Simulation summary

mBEEF gives the (10-10) surface of Mg4Rh2Ag3 (#164) (7.7 Å thin film) a density of states within about 0.2 eV of the Fermi level of 0.419 states/eV per atom.
PBEsol predicts that a (100) slab of AgAl (approximately 9 Å thick, {110} in cubic notation, with tin replacing the outermost aluminum) has a work function of 4.3 eV.
PBEsol gives a neutral Ni vacancy in TaRh2Ni (P4/mmm) (32-atom cell, from the pure elements) a formation energy of 2.5 eV.
BEEF-vdW predicts that Ba2Ag2Cu2Se3S (#8) has a volume of 25 Å³/atom.